* tetragonal Pt$_{9}$YMg$_{2}$ (space group P4/mmm, #123), Ca replacing Mg (Ca$_{Mg}$), 1 out of 4: TM near-Fermi-level density of states (DOS, window half-width ≈ 0.4 eV) 0.761 states/eV per atom
* trigonal SnTaS$_{3}$Se (space group P3m1, #156), neutral vacancy on the Se sublattice (V$_{Se}$), 24-atom simulation cell: OFR2 near-Fermi-level density of states (DOS, window half-width ≈ 0.4 eV) 0.246 states/eV per atom
* Nb3S4 (space group P63/m), La substituting for Nb, 16.7% La: PBEsol near-Fermi-level density of states (DOS, window half-width ≈ 0.4 eV) 0.467 states/eV per atom
* tetragonal NiIrO$_{4}$ (space group I4$_{1}$md, #109), S replacing O (S$_{O}$) (next to 2 Ir and 1 Ni), 1 out of 16: vdW-DF-cx near-Fermi-level density of states (DOS, window half-width ≈ 0.4 eV) 0.626 states/eV per atom, DOS spin polarization near E$_{F}$ -0.28 %, total magnetization of the cell 3.395 Bohr magnetons, maximum site-projected spin moment 0.949 Bohr magnetons